antiferrodistortive strontium titanate, neutral missing Ti atom, calculated in a cell of 30 atoms; LDA (remark: doubtful: the moment doesn't fit the electron count, so bands are partly filled on this k-mesh); M_tot per cell 3.615 Bohr magnetons; largest local magnetic moment (spin contribution) 0.441 Bohr magnetons
SnNiTi2 (space group Ama2); GGA-PBE; electronic density of states at the Fermi level N(EF) 0.913 states/eV per atom